We ran r2SCAN on Si: the Si(001) surface with 1 As, 2 P and 2 H added, structure 01b88a and found that its E − E$_{start}$ is -0.28 eV.